PBEsol+DMFT gives CrSnO$_{2}$ (R$\bar{3}$m, No. 166) a max. long-lived d moment (PM state) of 2.939 Bohr magnetons and a maximum equal-time d-shell moment of 3.077 Bohr magnetons. PBEsol gives the (001) surface plane of CaBi$_{2}$O$_{4}$ (C2/m, No. 12) (12.2 Å film) an ionisation energy of 5.62 eV. PBEsol predicts that BaGd$_{2}$PdO$_{5}$ (P4/mbm, No. 127) has a maximum local spin moment of 6.832 Bohr magnetons. PBEsol gives a neutral native lanthanum interstitial (La$_{i}$) in LaPdBi$_{2}$ (C2/m, No. 12) (32-atom cell) a largest host-atom relaxation distance of 3.837 Å. BEEF-vdW gives SrCaPtCuAl$_{4}$ (Pm, No. 6) (remark: doubtful: it includes the strain energy of another functional's geometry) an energy of mixing ΔE$_{mix}$ (reference states: Sr$_{2}$PtCuAl$_{4}$ and Ca$_{2}$PtCuAl$_{4}$, both in space group Amm2) of 8.061 meV per atom. r2SCAN predicts that a lead-on-silicon substitution (Pb$_{Si}$) in Ti$_{5}$Si$_{2}$Bi (Fmmm, No. 69) (1 in 8) has an electronic DOS in a window of about ±0.4 eV centered on the Fermi energy of 0.933 states/eV per atom. PBEsol gives a neutral Y vacancy in a sheet of YFBr2 (36-atom cell) a total spin magnetic moment of the cell of 1 Bohr magnetons and a maximum local spin moment of 0.189 Bohr magnetons. r2SCAN predicts that V5CrPd2 (P-4m2) (remark: doubtful: the cells may be in different spin or electronic states, so their differences needn't come from the stated change) has a V/N of 13.8 Å³ per atom. AM05 predicts that Ga$_{3}$Al$_{20}$InSb$_{24}$ (P31m, No. 157) has a calculated largest E$_{g}$ near the Fermi energy of 0.614 eV and a calculated energy of the lowest unoccupied state relative to the highest occupied state of 0.614 eV. PBEsol predicts that Al$_{2}$Si$_{2}$S$_{3}$O$_{3}$ (P1, No. 1) has a direction-averaged optical dielectric constant of 5.493 and a zero-frequency electronic refractive index (directional average) of 2.344. r2SCAN predicts that a neutral indium-on-calcium antisite defect (In$_{Ca}$) in Ca$_{2}$Au$_{3}$InAl$_{4}$ (P$\bar{4}$m2, No. 115) (30-atom cell) has an electronic DOS in a window of about ±0.4 eV centered on the Fermi energy of 0.388 states/eV per atom. HSE03 gives the (100) surface of Ca3Mg2Al7 (C2/m) (13.8 Å film) a calculated bandgap energy of 0.00 eV. HISS gives ordered Hf$_{3.5}$Ti$_{0.5}$Mo$_{3}$ (Pm, No. 6) an electronic DOS in a window of about ±0.4 eV centered on the Fermi energy of 0.744 states/eV per atom. PET-OMAD-S (machine-learned potential) gives As substituting for Si in Nb4AlSiC2 (P-6m2) (1 in 4) a substitution energy E$_{sub}$ of -0.16 eV. LAK gives a neutral Si vacancy (site 3 of 5) in SiGe (Imm2) (32-atom cell, Si-rich) (remark: doubtful: it includes the strain energy of another functional's geometry) a formation energy E$_{f}$ of 3.42 eV. r2SCAN-L predicts that the (100) surface plane of Ba$_{3}$Pd$_{7}$In$_{2}$ (C2/m, No. 12) (9.4 Å film) has an electronic DOS in a window of about ±0.2 eV centered on the Fermi energy of 0.483 states/eV per atom. r2SCAN predicts that a neutral Au interstitial in YAu2Si2 (I4/mmm) (25-atom cell, from the pure elements) has a formation energy E$_{f}$ of 2.38 eV. r2SCAN+rVV10 predicts that Ta$_{6}$W$_{5}$Al (Immm, No. 71) has a V/N of 16.7 Å³ per atom. rev-vdW-DF2 gives a bismuth-on-antimony substitution (Bi$_{Sb}$) in BaSbAs$_{2}$ (C2/m, No. 12) (1 in 8) an electronic DOS in a window of about ±0.4 eV centered on the Fermi energy of 0.161 states/eV per atom. PBEsol predicts that the (001) surface plane of Ag$_{2}$Te$_{2}$Se (C2/m, No. 12) (17.1 Å film) has a vacuum work function of 5.29 eV. PBEsol predicts that the (100) surface of Sc2V3O8 (C2/m) (9.9 Å film) has a γ$_{surf}$ of 1.61 J/m². PBEsol gives LuPdAl (P31m, No. 157) an electronic DOS in a window of about ±0.4 eV centered on the Fermi energy of 0.615 states/eV per atom. mBEEF predicts that a neutral antimony-on-aluminum antisite defect (Sb$_{Al}$) (next to 4 Sb) in Ga$_{2}$Al$_{4}$AsSb$_{5}$ (C2, No. 5) (36-atom cell) has a total spin magnetic moment of the cell of 0.001 Bohr magnetons and a maximum local spin moment of 0.000 Bohr magnetons. r2SCAN+SOC gives a neutral indium vacancy defect (Vac$_{In}$) in Ba$_{9}$In$_{4}$N (P$\bar{1}$, No. 2) (28-atom cell, from the pure elements) (remark: doubtful: it includes the strain energy of another functional's geometry) a formation energy E$_{f}$ of 1.20 eV.